Computed values

Calculations on the reaction AlBr* + 2 F* → Al vacancy + AlF2Br(g) at a top Al atom (originally bonded to 5 F) on α-AlF3(01-12) at its fivefold site (1.92 nm² cell) with rev-vdW-DF2//r²SCAN+rVV10 (remark: not checked against measurements; a state may be metastable) yield an energy to desorb the etch product of 3.98 eV.